Calculations on Y-substituted polar orthorhombic HfO2 with Y on 6.25% of cation sites and 1.56% of the O sites vacant to compensate it (epitaxial constraint: polar phase (001), biaxial strain 0%, orientation of lowest energy for this phase, 1 SQS, Hf30Y2O63) with r2SCAN+rVV10 yield a CN_eff(Y) of 6.4, a d_mean(Y), bond length of 2.254 Å, a CN_eff(Hf) of 6.7, a d_mean(Hf), bond length of 2.129 Å, a CN_eff(O) of 3.4 and a d_mean(O), bond length of 2.133 Å. Calculations on cation-anion co-doped ZrO2 (Y on 3.12% of metal sites, Cl on 1.56% of anion sites) in the antipolar orthorhombic Pbca phase (fully relaxed, single Zr31YO63Cl SQS) with r2SCAN+rVV10 yield a CN_eff(Y) of 6.9, a d_mean(Y), bond length of 2.288 Å, a CN_eff(Zr) of 6.7, a d_mean(Zr), bond length of 2.151 Å, a CN_eff(O) of 3.4 and a d_mean(O), bond length of 2.151 Å. With r2SCAN+rVV10, we obtain for polar orthorhombic (Pca21) ZrO2 with Y on 6.25% of the cation sites and Nb on 6.25% of the cation sites (clamped to the polar phase's (001) plane at +2% biaxial strain, in its own lowest orientation, one quasi-random Zr28Y2Nb2O64 cell) a CN_eff(Y) of 6.7, a d_mean(Y), bond length of 2.277 Å, a CN_eff(Zr) of 6.5, a d_mean(Zr), bond length of 2.152 Å, a CN_eff(Nb) of 6.0 and a d_mean(Nb), bond length of 2.033 Å.